- L12 PtNi3 in Pm-3m, -1% biaxial strain in the (111) plane: GGA-PBEsol density of electronic states g(E) within roughly 0.2 eV on either side of the Fermi level 1.621 states/eV per atom, average Fermi velocity 2.535 10⁵ m/s, spin polarization around the Fermi energy -59.49 %, largest single-site spin moment (m_max) 0.667 μB, E_MAE (easy axis > 0) -0.040 meV per atom, MAE per unit volume (positive for easy-axis anisotropy) -0.550 MJ/m³